Calculated properties

Q: What does r²SCAN give for Al2MgGeN4 in P2_1, no. 4?
A: The net spin moment is 0.00 μ_B/atom.

Task: estimate the r2SCAN+rVV10 result for PtNaCsTe3 in P2_1/m, no. 11.
Answer: net spin moment 0.00 μ_B/atom